{"compound": "freestanding (001)-oriented ZrO2 thin film 6 cation layers thick, cut from the ferroelectric orthorhombic Pca2_1 phase", "system": "c-axis polarization, 1×2 cell (53 Å²) containing 1 O vacancy and 2 Dy in place of Zr, the dopants in the outermost cation plane on the P+ side, with 2 OH⁻ adsorbed on P+ and 2 H⁺ on P−", "method": "r2SCAN+rVV10", "remark": "not checked against measurements; includes a lasting rearrangement of the host", "mean CN_eff(Dy)": 5.8, "mean distance from Dy to its bonded neighbours [angstrom]": 2.287, "average atoms-in-molecules (AIM) charge on dysprosium [e]": 2.13, "shortest interatomic distance d(Dy–Dy) [angstrom]": 3.70, "min. V_O–Dy spacing [angstrom]": 2.49, "mean change of the bond vectors well away from the dopants [angstrom]": 0.02}